Simulation summary

neodymium-doped GaN, rocksalt phase, doping level 4.17% of cation sites, unstressed, disorder represented by a single Ga₄₆Nd₂N₄₈ quasirandom cell by r²SCAN+rVV10 -> V per cation 19.39 Å3
gadolinium- and titanium-doped Pca2_1 ZrO₂ with the two dopants on 6.25% and 3.12% of the cation sites respectively and 1.56% of the O sites vacant for charge compensation, fully relaxed, one Zr₂₉Gd₂TiO₆₃ SQS, lowest unconstrained polarization switching pathway found for 32 f.u. by r²SCAN+rVV10 (remark: 4f levels left out) -> transition-state volume per cation 34.27 Å3, calculated VBM–CBM gap (at the transition state) 3.32 eV
La/Ta co-doped orthorhombic Pbcn HfO₂ with 12.5% La and 12.5% Ta on the cation sites, unstressed, disorder represented by a single Hf₂₄La₄Ta₄O₆₄ quasirandom cell by r²SCAN+rVV10 -> V per cation 36.36 Å3
polar orthorhombic (Pca21) HfO2 with La on 3.12% of the cation sites, Sc on 3.12% of the cation sites and compensating vacancies on 1.56% of the O sites, stress-free, one quasi-random Hf30LaScO63 cell, uniform polarization reversal through the tetragonal structure by r²SCAN+rVV10 (remark: the tetragonal structure is distorted) -> transition-state volume per cation 33.59 Å3, calculated VBM–CBM gap (at the transition state) 4.51 eV
Sc-doped tetragonal (P42/nmc) ZrO₂ with Sc on 6.25% of cation sites and compensating vacancies on 1.56% of O sites, coherent with the (111) plane of the polar phase at +3% biaxial strain, in its own most stable orientation, one SQS supercell (Zr₃₀Sc₂O₆₃) by r²SCAN+rVV10 (remark: the tetragonal cell is distorted, and is tetragonal only on average) -> V per cation 34.51 Å3, mean of the two in-plane normal stresses (positive in tension) 4.2 GPa
wurtzite GaN with Sc on 25% of the cation sites, (0001) film at +3% biaxial strain, one quasi-random Ga36Sc12N48 cell by r²SCAN+rVV10 -> V per cation 24.74 Å3, unit-cell c/a ratio 1.500, average internal structural parameter u 0.3964, mean of the two in-plane normal stresses (positive in tension) 9.1 GPa
polar orthorhombic (Pca21) Hf₀.₅Zr₀.₅O₂ with Fe on 18.8% of the cation sites and compensating vacancies on 4.69% of the O sites, fully relaxed, one Hf₁₃Zr₁₃Fe₆O₆₁ SQS, lowest unconstrained polarization switching pathway found for 32 f.u. by r²SCAN+rVV10 (remark: the saddle is unconfirmed) -> transition-state volume per cation 33.19 Å3, calculated VBM–CBM gap (at the transition state) 1.55 eV
ZrO₂:Mg (3.12 cat%) in the monoclinic P21/c phase with compensating V_O on 1.56% of sites, coherent with the (111) plane of the polar phase at +2% biaxial strain, in its own most stable orientation, one SQS supercell (Zr₃₁MgO₆₃) by r²SCAN+rVV10 -> V per cation 33.92 Å3, mean of the two in-plane normal stresses (positive in tension) -2.1 GPa